First-principles data

At the ωB97M-V/SMD//B3LYP-D4 level, the initial intermediate in aqueous-phase Zr–O bond breaking by HF₂⁻ in the Zr(OH)F₂–OZr(OH)₃ cluster model of ZrO₂ (3 further explicit waters, etchant at 1 mol/L, a path on which the metal first binds the new group; at this point: with the bond whole and a new group other than water on the metal) shows a Zr–O(leaving group) Wiberg bond index of 0.49, an IAO charge on the central Zr atom of 1.84 e and an IAO atomic charge on the departing O atom of -0.82 e.

According to ωB97M-V/SMD//B3LYP-D4, the first intermediate species in the splitting of the Zr–O linkage of Zr(OH)₃–OZr(OH)₃ (a molecular cluster model of ZrO₂) by H₃PO₄ attack in water (no further explicit waters, etchant at 1 mol/L, a path on which the metal first binds the new group; at this point: with the bond whole and a new group other than water on the metal) has a Zr–O(leaving group) Wiberg bond index of 0.89, an IAO charge on the central Zr atom of 1.81 e and an IAO atomic charge on the departing O atom of -0.81 e.

According to ωB97M-V/SMD//B3LYP-D4, the second intermediate in the aqueous cleavage of the Zr-O bond of Zr(OH)3-OZr(OH)3 (a cluster model of ZrO2) by H3PO4 (4 further explicit waters, etchant at 1 mol/L, a path on which the metal first binds the new group; at this point: with the bond whole and a new group other than water on the metal) has a Zr–O(leaving group) Wiberg bond index of 0.25, an IAO charge on the central Zr atom of 1.76 e and an IAO atomic charge on the departing O atom of -0.71 e.

According to ωB97M-V/SMD//B3LYP-D4, the fourth transition structure for aqueous-phase cleavage of Zr-O in Zr(OH)₃-OZr(OH)₃ by H₃PO₄, as a cluster model of ZrO₂ (no further explicit waters, etchant at 1 mol/L, a path on which the metal first binds the new group; at this point: Zr-O forms) has a Zr–O(leaving group) Wiberg bond index of 0.59, an IAO charge on the central Zr atom of 1.89 e, an IAO atomic charge on the departing O atom of -0.79 e and a WBI of the forming Zr–O bond of 0.05.